Simulation summary

- elemental sulfur (#152), +1.6% biaxial strain in the (11-20) plane: PET-OMat-S+D3(BJ) (machine-learned potential) (remark: without LO-TO splitting) top optical phonon 452 cm⁻¹ [experiment: unstrained S (orthorhombic (rhombic), Fddd): highest zone-centre phonon = 473 cm⁻¹ (polycrystal, 300 K, Raman-active Ag internal mode, Raman scattering)]